Crystal  Symmetry  Case  Functional  Formation energy [eV/atom]
SrCaZr2O6  P21/m  -  r2SCAN  -3.6
RhPtBi4  C2/m  no spin  r2SCAN  -0.2
PdCu<sub>3</sub>O<sub>4</sub>  C2/c  -  r2SCAN  -0.7
SnTl<sub>2</sub>F<sub>6</sub>  P-3m1  -  r2SCAN+rVV10  -2.5